First-principles data

| formula | system | theory | Wiberg bond order (WBO) of the forming scandium–fluorine bond |
|---|---|---|---|
| first TS of the aqueous Sc(OH)2(H2O)-OSc(OH)2(H2O) + HF reaction (Sc-O bond breaking, cluster model of Sc2O3) | 3 further explicit waters, etchant at 1 mol/L, a path on which the metal first binds the new group; at this point: Sc-F forms | ωB97M-V/SMD//B3LYP-D4 | 0.11 |